First-principles data

tetragonal HfNbSi2P2 (P4mm)
functional: r2SCAN
heat of formation: -0.77 eV per atom

SrGa2SnO6 (R-3)
functional: HSE06
calculated minimum vertical gap between the valence and conduction bands: 5.04 eV
calculated electronic band gap Eg with SOC included: 4.87 eV
calculated spin-orbit-corrected direct band-gap energy: 5.03 eV